First-principles data

Within SevenNet-0 (machine-learned potential), HfSiC₂ in P3m1, trigonal is found to have an atomic volume of 12.9 Å³ per atom.
Within LDA, a Sb dopant on a Si site (site 3 of 4) in LaTi₃Si₄ in Pm, monoclinic (12.5% Sb substitution) is found to have an electronic DOS in a window of about ±0.4 eV centered on the Fermi energy of 0.602 states/eV per atom.
Within PET-OMat-S+D3(BJ) (machine-learned potential), a sheet of ZrPt3SeS7 (remark: doubtful: the cell and its end members may not have kept one structure) is found to have a mixing enthalpy ΔH_mix with respect to Pt₄SeS₇ and Zr₄SeS₇ in the same 2D structure of 59.32 meV/atom.
Neutral Se on the S site (site 1 of 5) in ordered MoS₁.₂₅Se₀.₇₅ in Pm, monoclinic (relative to the pure elements, supercell of 24 atoms) was studied in PET-MAD-S 1.6+D3(BJ) (machine-learned potential), where its E_form equals 0.46 eV.
A B dopant on a C site (next to 4 V and 2 W) in WVC₂ in Pmm2, orthorhombic (6.25% B substitution) was studied in r2SCAN, where its electronic DOS in a window of about ±0.4 eV centered on the Fermi energy equals 0.663 states/eV per atom.
Within PBEsol, a sheet of ordered InTe₀.₅Se₀.₃₇₅S₀.₁₂₅ is found to have a formation energy of -0.35 eV per atom.
Within PET-OMAD-S+D3(BJ) (machine-learned potential), Ba₃AlAs₃ in Cmce, orthorhombic is found to have a formation energy of -1.04 eV per atom.
Within PBE, a sheet of TiSnPtSe₆ in Cm, monoclinic (2 monolayers) is found to have an ionization energy of 5.34 eV.
Within PET-OMat-S+D3(BJ) (machine-learned potential), the (100) surface plane of ordered Cd₀.₅Hg₀.₅Te in Pmn2₁, orthorhombic (film 9.2 angstroms in thickness) is found to have a γ_surf of 0.27 J/m^2.
A (10-10) film of Ti (thickness ≈ 14 Å, Mo substituted for the outermost Ti) was studied in PBE, where its workfunction equals 4.25 eV.
Neutral Pt on the Au site (next to 6 Au, 4 Pd and 2 Pt) in PtPdAu₂ in P2/m, monoclinic (32-atom simulation cell) was studied in PBE (remark: doubtful), where its electronic DOS in a window of about ±0.4 eV centered on the Fermi energy equals 0.756 states/eV per atom.
The (100) surface plane of Mn₂FeGe in Ama2, orthorhombic (film 4.2 angstroms in thickness) was studied in LDA, where its net magnetic moment μ equals 2.26 μ_B/atom.
Within r2SCAN+D3(BJ), Br substituting for Te (site 2 of 4) in In3Ga3Se2Te4 in Cm (1 in 12) (remark: doubtful) is found to have a substitutional energy of 0.27 eV.
Within vdW-DF-cx, a (010) film of PtNiSi2 (about 11 Å thick (on the ordered crystal's own axes), with Al for the outermost Si) is found to have a workfunction of 4.09 eV.
TaVNbWO₈ in Imm2, orthorhombic was studied in PET-MAD-S 1.6 (machine-learned potential), where its atomic volume equals 11.0 Å³ per atom.
The (100) surface plane of Co₃Cu in I4/mmm, tetragonal (film 7.0 angstroms in thickness) was studied in PBE (remark: doubtful: it includes the strain energy of another functional's geometry), where its γ_surf equals 2.16 J/m^2.